With r2SCAN, we obtain for SrCaCo4Ga3B (C2, no. 5) (remark: doubtful: the cell and its end members may not have kept one structure) an excess enthalpy over a mechanical mixture of F222 SrCaCo4Ga4 and F222 SrCaCo4B4 of 11.97 meV/atom.
Calculations on SrCaCo4GaB3 (C2, no. 5) with MACE-MPA-0 (machine-learned potential) (remark: doubtful: the cell and its end members may not have kept one structure) yield an excess enthalpy over a mechanical mixture of F222 SrCaCo4Ga4 and F222 SrCaCo4B4 of 54.53 meV/atom.